Calculations on the Hf3CN2(10-10) surface (P-3m1, no. 164) (d_slab = 8.3 Å) with DFT (PBE) (remark: doubtful: it includes the strain energy of another functional's geometry) yield a surface energy of 2.84 J/m2.